Calculated properties

| crystal | symmetry | system | functional | remark | result |
|---|---|---|---|---|---|
| anatase TiO₂ co-doped with 1 Sc and 1 P on Ti sites per 16 formula units | - | most stable configuration found, fully relaxed cell, P1 symmetry, ideal anatase axes with a ≤ b | PBEsol | the same calculation in r2SCAN+rVV10 missed its lab check; the cell is polar, so this may be a frozen ferroelectric's response | a-axis soft-mode frequency 58 1/cm; soft-mode frequency along the b axis 43 1/cm; frequency of the soft mode polarized along c 300 1/cm; Δε_soft/ε_ion along a 0.40; relative contribution of the soft mode to the lattice dielectric constant along b 0.22; proportion of the ionic dielectric response along c arising from the soft phonon 0.12 |
| a bilayer of GaSe-type Ga2SeTe (Se-Ga-Ga-Te from the bottom) on ZrSe2 midway between AbC AccA and AbC BaaB stacking | - | sites lettered from the bottom, anions in capitals, strained to a common lattice | r²SCAN+rVV10 | not checked against measurements | energy relative to AbC AccA stacking 20.39 meV per unit cell; vertical distance between the nearest atomic planes of adjacent layers 3.311 Å; out-of-plane potential difference (top minus bottom, in vacuum) 378.0 mV |
| a Ga vacancy near the interface of Al2O3 on Ga-terminated GaAs(001) | - | 0.1 Å into the GaAs from interface 1, the upper cation-terminated (001) face of GaAs against Al2O3, at a site bonded to 2 As + 3 O, Fermi level at the VBM of GaAs, against α-Ga | HSE06 | one site in one model; includes a wider rearrangement of the stack; not converged with the cell's size; a hybrid's energy for a metal is a doubtful reference; not checked against measurements | ΔH_f (q = 0) 3.06 eV; ΔH_f (q = -2) 3.95 eV; ΔH_f (q = -3) 4.51 eV |
| amorphous Al2O3 on amorphous SiO2 | - | O vacancy with added 2 F (charge 0; 0.2 Å into the amorphous Al2O3 from the interface; nearest its centre are F at 0.9 Å, Si at 1.6 Å and F at 1.7 Å) in a stack | PBEsol on HSE06 geometries | atoms' shifts narrowly missed their lab check; one small model of the interface | defect-induced initial-state ΔE_B(O 1s) for one atom at a distance of 4.6 Å from the defect center -0.03 eV |
| reaction MoO2(acac)2* → MoO2(acac)* + acac* on Mo(110) precovered with 11.4 Si per nm² | - | 1.75 nm² cell, acac: acetylacetonate | rev-vdW-DF2 | this method missed its lab check on clean surfaces' barriers; the barrier may be too high, as the path starts above the reactants' lowest state; DFT didn't follow the whole path | activation barrier relative to the adsorbed reactant 0.99 eV; energy of the activated complex relative to the reactant in the gas phase -2.15 eV |
| near-interface Ga vacancy, Si₃N₄ on the polar faces of Al₀.₂₅Ga₀.₇₅N | - | d = 5.8 Å from interface 1 on the Al₀.₂₅Ga₀.₇₅N side, metal-polar Al₀.₂₅Ga₀.₇₅N (0001) contacting Si₃N₄, 4×N coordination | TASK | one site in one model; a metastable level in HSE06; the defect moves or rebonds away from this site; a broken-symmetry spin state; the same calculation in HSE06 missed its lab check | thermodynamic charge transition level ε(+2/+1) referenced to the Al₀.₂₅Ga₀.₇₅N valence band maximum 0.27 eV |
| m-zirconia | - | Mo incorporated on the Zr sublattice (Mo_Zr), charge 0, spin 1, about C1 symmetry, nucleus: Mo with 7 O at 2.02 to 2.21 Å, part of the defect and with the most spin | r²SCAN on HSE06 geometries | - | ∫(ρ↑ − ρ↓) dV over the atom's Voronoi cell 1.592 electrons |
| interstitial P in amorphous Ru₅₀Zr₅₀ | - | initially placed in the largest voids and relaxed, averaged over sites | r²SCAN | a learned potential made the glass | QTAIM charge of P at the equilibrium position -1.25 e; Bader volume of P at its equilibrium site 18.2 Å³; local magnetic moment of P in the relaxed position 0 μ_B; shortest P–X distance (X = any atom), relaxed geometry 2.30 Å |
| α-Al2O3 | R-3c | Mg on Al's site next to Mg on Al's site, charge 0, spin 1, about Ci symmetry, nucleus: Al with 6 O at 1.83 to 2.01 Å, 1.84 Å from the atom with the most spin, mean of 2 alike | HSE06 | the isotropic part lacks core polarization | ²⁷Al Fermi contact coupling A_iso -12.1 MHz; ²⁷Al dipolar hyperfine coupling b (A_∥ = a_iso + 2b) 0.59 MHz |
| bare Rh(111) surface | - | ordered monolayer of the thiol C2H6S (R-SH → RS* + ½ H2, R = ethyl), Γ = 5.36 molecules nm⁻², 1/cell | r²SCAN+rVV10 on rev-vdW-DF2 geometries | not checked against measurements | grafting energy per molecule from the vapour onto the ungrafted surface (favourable when negative) -2.10 eV; work function of the surface without the monolayer 5.25 eV |
| initially bare Pd(111), after adsorbing 5.1 O per nm² | - | 0.79 nm² cell | r²SCAN+rVV10 | a rebuilt layer, which a real surface needn't reach; its electronic state is in doubt; r2SCAN+rVV10's magnetism here may be an artefact | mean Bader charge of added O bonded to 3 Pd -0.75 e; d(O-Pd), mean for added O bonded to 3 Pd 1.965 Å |
| gallium zinc oxide (amorphous, 2 Ga per 1 Zn) | - | O atom (bonded to 2 Ga at 1.80 to 1.81 Å), no defects, quench #3 | r²SCAN | such values missed their lab check; a learned potential made the glass | ¹⁷O quadrupole coupling C_Q (eQV_zz/h) -6.52 MHz; electric-field-gradient (EFG) asymmetry η 0.43 |
| gallium zinc oxide (amorphous, 1 Ga per 2 Zn) | - | O atom (bonded to 1 Ga and 3 Zn; 3.54 Å from the defect) at an O vacancy holding one H (charge -1; as H on metal; the missing O was bonded to 1 Ga and 3 Zn; nearest metals Zn at 1.8 Å, Zn at 1.9 Å, Zn at 1.9 Å, Ga at 2.3 Å and Zn at 3.2 Å) | LAK on r²SCAN geometries | such values missed their lab check; a learned potential made the glass; metals trap two of the electrons, and in HSE06 such forms are almost never as stable as charge +1 | ¹⁷O quadrupole coupling C_Q (eQV_zz/h) -2.15 MHz |
| interstitial O near the interface of amorphous HfO2 on amorphous SiO2 | - | 1.3 Å into the amorphous HfO2 from interface 1, bonded to 3 Hf at charge +1, bonded to 1 Hf + 1 Si at charge -2 | HSE06 | one site in one model; includes a wider rearrangement of the stack; the defect moves or rebonds away from this site; not converged with the cell's size; its depth differs with its charge; this method missed its lab check; includes rebonding | configuration-coordinate difference ΔQ between the 0 and -2 charge states 34.2 amu^½ Å |
| β-Ga2O3 | C2/m | Na on Ga's site, on the Ga site with 6 O neighbours at a mean 2.00 Å, net spin 1 μB at charge +1 and 0 μB at charge 0 | DD-r²SCAN | such values missed their lab check | E(q = +1, R_eq of q = 0) − E(q = +1, R_eq of q = +1) 1.29 eV; Huang–Rhys S of the final charge state +1 after a vertical transition at the geometry of charge state 0 36; ħΩ (charge +1, +1/0 configuration coordinate) 31 meV; E(q = 0, R_eq of q = +1) − E(q = 0, R_eq of q = 0) 1.44 eV; Huang–Rhys S of the final charge state 0 after a vertical transition at the geometry of charge state +1 35; ħΩ (charge 0, +1/0 configuration coordinate) 36 meV |
| La₂Hf₂O₇ (amorphous) | - | reaction La-O + HCl → La-Cl + H-O of one molecule with one La-O bond, at one 2.41 Å bond picked for a low transition state and for a low product, with the attacked La bonded to 6 O, and the leaving O to 1 Hf and 2 La at angles of 86° and 117° to the bond, in the product | r²SCAN+rVV10 | a learned potential made the glass; other bonds change too; the molecule falls apart with no barrier; the attacked bond doesn't fully break | net atomic charge on the attacked La (Bader) 2.13 e; Bader charge q(O) of the leaving atom -1.38 e; AIM charge on the chlorine atom from the reactant molecule -0.76 e; q_Bader(transferred H) 0.63 e |
| α-cristobalite SiO₂(101) surface with 4.9 single silanol groups per nm² | - | band of the Si-O stretch of OH bonded to Si (mixed with the motion of the slab's own bonds; 2 modes per cell) at the reacting site after the step O-HfCl3* + tBuOH → O-HfCl2(OtBu)* + HCl (earlier: HfCl4 binds at O-H and loses Cl as HCl), cell area 1.6 nm² | PBEsol | such values missed their lab check in r2SCAN+rVV10; the product may have lower forms | harmonic vibrational frequency (intensity-weighted average) 956 1/cm |
| ordered Hf₀.₅Zr₀.₅O₂ | Pc, #7 | Sr–Sr defect pair (Sr_Hf–Sr_Hf), polar orthorhombic phase, Hf and Zr in alternate (001) planes, charge -1, spin 1/2, about C1 symmetry, nucleus: Sr with 8 O at 2.34 to 3.08 Å, part of the defect, 3.51 Å from the atom with the most spin | HSE06 | this charge is never the stable one | electric quadrupole coupling constant of strontium-87 77.7 MHz; EFG asymmetry (V_xx − V_yy)/V_zz 0.86; ∫(ρ↑ − ρ↓) dV over the atom's Voronoi cell 0.000 electrons |
| bare Ni(111) | - | C atom (in C2H5S; bonded to 2 H, C and S) of reacted EtSH (split into C2H5S (on Ni) and H (on Ni)), coverage 1.20 per nm² | r²SCAN ΔSCF on r²SCAN+rVV10 geometries | its lab check passed, but had no case like this; other products may be lower | C 1s BE (vs. E_F, one-point calibration to experiment) 284.92 eV |
| monoclinic hafnium oxide | P2₁/c, #14 | Cu–S defect pair (Cuᵢ–S_O), S = 1/2 center of charge +2 and roughly C1 symmetry, on the O site coordinated by 3 Hf at 2.08 Å on average | PBEsol on HSE06 geometries | - | total copper spin population 0.44 electrons; total hafnium spin population 0.01 electrons; total oxygen spin population 0.39 electrons; total sulfur spin population 0.17 electrons |
| NH-terminated TiN(111) (1 ML of NH on the sites of the next N layer) | - | O atom (bonded to H and C; accepting an H bond from N, donating an H bond to O) of intact adsorbed hexafluoroacetylacetone (enol), surface coverage 1.08 nm⁻² | r²SCAN ΔSCF on r²SCAN+rVV10 geometries | its lab check passed, but had no case like this; an idealized termination; a bond of the surface opens | O 1s BE (vs. E_F, one-point calibration to experiment) 533.57 eV |
| bare Al(111) surface | - | ordered monolayer of the alkyne C20H38 (R-C≡CH → RCC* + ½ H2, R = octadecyl), Γ = 4.15 molecules nm⁻², 2/cell | BEEF-vdW on rev-vdW-DF2 geometries | this kind of calculation missed its lab check; such changes were mostly too negative; a thicker slab binds a little more weakly | change in work function after coating (Δφ) -0.96 eV |
| reaction Hf(N(CH3)2)4(NH)* → Hf(N(CH3)2)3(NH)* + N(CH3)2* on Hf/N-terminated HfN(100) | - | - | harmonic transition-state theory on r²SCAN+rVV10//rev-vdW-DF2 | the same calculation in rev-vdW-DF2 missed its lab check on barriers | lg(k_fwd/s⁻¹) at 200 °C 6.1; lg(k_fwd/s⁻¹) at 300 °C 7.4; lg(k_fwd/s⁻¹) at 400 °C 8.3; log10(k_rev/s⁻¹) at 300 °C, per site at unit coverages 2.2 |
| O-vacancy complex with 2 N in place of 2 neighboring O, near the interface between amorphous HfO₂ and the amorphous In₂O₃ beneath it | - | in the amorphous In₂O₃, 1.3 Å away from interface 1 | r²SCAN | one site in one model; a nearby site is lower; a lower state of another sort isn't counted; a lower structure may be missing; the defect moves or rebonds away from this site; an unsure charge correction; not checked against measurements | passivation energy E_pass with N₂ and O₂ molecules as atom reservoirs, negative for exothermic, at mid-gap E_F of amorphous In₂O₃ 5.96 eV |
| hydroxylated h-La₂O₃(0001) with 10.0 OH/nm² | - | reaction O-H* + O-AlMeCl* → (O)2AlCl* + CH4 (later ligand exchange; following O-H* + AlMe2Cl → O-AlMeCl* + CH4; the grafted Al is bonded to one O and one OH of the surface), 1.20 nm² surface cell | HSE06-D3(BJ)//r²SCAN+rVV10 | not checked against measurements; includes a rearrangement after desorption | desorption energy of the gaseous product -0.44 eV |
| dissociation of adsorbed Al(CH₃CH(CH₂)CH₃)(Cp) into adsorbed Al(Cp) and CH₃CH(CH₂)CH₃ fragments on the Al/Ir-terminated IrAl(110) surface | - | - | harmonic transition-state theory on rev-vdW-DF2 | this method missed its lab check on barriers; an adsorbate's ring lies on the surface, and has nearly left its metal; the barrier may be far too high, as the top wasn't joined to the reactant; no saddle, as the path falls straight to the products | lg(k_fwd/s⁻¹) at 200 °C 0.3; lg(k_fwd/s⁻¹) at 300 °C 2.7; lg(k_fwd/s⁻¹) at 400 °C 4.3 |
| gas-phase protolysis MnCp2 + PH3 → Mn(PH2)Cp + CpH | - | - | PW6B95-D3(BJ)//ωB97X-D3(BJ) | the same calculation in ωB97M-V missed its lab check on transition metals' reaction enthalpies; a ground state's spin is unsure | ΔH of reaction at 298 K 69.9 kJ mol⁻¹ |
| amorphous In-Zn oxide (In:Zn = 2:1) | - | hydroxyl's O at interstitial H (charge +1) | r²SCAN with half a core hole | such values missed their lab check; a learned potential made the glass; some sites aren't minima in HSE06; some sites include a lasting rearrangement of the glass | 10-site average of the K-shell photoabsorption threshold E_th of O in 3-fold In coordination (0.25 Mb crossing, 1 eV smearing, calibrated to the experimental ZnO peak position) 533.35 eV; mean O K-edge onset energy of the 3 sites coordinated by 1 In and 1 Zn (at a cross section of 0.25 Mb, 1 eV broadening, aligned to the experimental ZnO peak) 533.05 eV; mean O K-edge onset energy of the 4 sites coordinated by 1 In and 2 Zn (at a cross section of 0.25 Mb, 1 eV broadening, aligned to the experimental ZnO peak) 533.65 eV; site-averaged O K-edge XANES centroid (32 sites, range 528–548 eV, broadening 1 eV, aligned to the experimental ZnO peak) 539.88 eV; min E_centroid across 32 sites for O K-edge XAS (528–548 eV, 1 eV broadening, calibrated on the measured ZnO peak) 539.37 eV; highest O K-edge XAS centroid among 32 sites (528–548 eV window, 1 eV broadening, aligned to the experimental peak of ZnO) 540.28 eV |
| amorphous In-Zn oxide (In:Zn = 1:2) | - | Zn atom (bonded to 4 O; 2.43 Å from the defect) at interstitial H (charge -1; as a hydroxyl; nearest metals Zn at 2.3 Å, Zn at 2.4 Å, In at 2.8 Å, Zn at 3.0 Å and In at 3.0 Å) | r²SCAN | not checked against measurements; a learned potential made the glass; it may ionize in a larger cell; metals trap two of the electrons, and in HSE06 such forms are almost never as stable as charge +1; without the cell's charged background, about 0.2 eV higher per unit of positive charge; with the core hole its sign may differ | initial-state Zn 1s core-level binding energy shift relative to the Zn average in the defect-free film -0.06 eV; initial-state chemical shift of the Zn 1s XPS binding energy from the same atom's defect-free value 0.20 eV |
| AlBrI on Al-terminated D0₂₃-ZrAl₃(110) | - | - | optB88-vdW//rev-vdW-DF2 | the same calculation in rev-vdW-DF2 missed its lab check | energy of formation from Al(s), HBr(g), HI(g) and H₂(g) -3.71 eV |
| amorphous InGaZnO4 | - | O atom (neighbours Ga at 1.84 Å (which has 4 O), In at 2.12 Å (5 O), In at 2.16 Å (5 O); 3.27 Å from the defect) at an O vacancy with one H 3.4 Å away (charge -1; as H on metal; the missing O was bonded to 3 In and 1 Ga; the metals nearest to the vacant site are Ga at 1.5 Å, Zn at 1.9 Å, Ga at 2.2 Å, Zn at 3.2 Å and Ga at 3.3 Å) | LAK ΔSCF on r²SCAN geometries | not checked against measurements; a learned potential made the glass; metals trap two of the electrons, and in HSE06 such forms are almost never as stable as charge +1; without the cell's charged background, about 0.2 eV higher per unit of positive charge | XPS chemical shift ΔE_b of the O 1s level relative to its mean in the defect-free film -0.05 eV |
| Pca2₁ Hf₀.₅Zr₀.₅O₂ with 3.12% Sr on cation sites, compensated by vacancies on 1.56% of O sites | - | (001)-oriented film at -2% biaxial strain, single Zr₁₆Hf₁₅SrO₆₃ special quasirandom structure | r²SCAN+rVV10 | - | average polar anion displacement relative to the fluorite structure 0.296 Å |